Simulation summary

compound; space group; theory; remark; net moment [μB per atom]
cubic perovskite thallium manganese trichloride; #221; r²SCAN+rVV10; in its own antiferromagnetic order; 0.00
monoclinic molybdenum(III) sulfide (Mo₂S₃); #11; B3LYP; -; 0.00
cubic Cu₁₂Sb₄S₁₃; #217; DFT (PBEsol); -; 0.00
cubic titanium(II) hydride; -; optB88-vdW; -; 0.00
tetragonal manganese germanium phosphide (MnGeP₂); #122; rev-vdW-DF2; in its own antiferromagnetic order; 0.00
monoclinic CuMnO₂; -; revTPSS; in its own antiferromagnetic order; 0.00
orthorhombic molybdenum(II) iodide (MoI₂); #64; LAK; -; 0.00
monoclinic WO2; P21/c; optB86b-vdW; -; 0.00
BiCu3O2(SeO3)2Cl; Pmmn; PBE0; -; 0.20
triclinic iron(II) pyroborate (Fe₂B₂O₅); #2; MS2; in its own antiferromagnetic order; 0.00
tetragonal MnNi intermetallic; #123; BLYP; in its own antiferromagnetic order; 0.00
ZrIr; Pm-3m; PBE0; -; 0.23